First-principles data

At the r2SCAN level, zinc nitride fluoride (Zn2NF) (space group Pna21, no. 33) shows an incompressibility of 43 GPa. At the r2SCAN+rVV10 level, C14H18Cl2N2O2 (space group P-1, no. 2) shows a theoretical band-gap energy of 3.53 eV.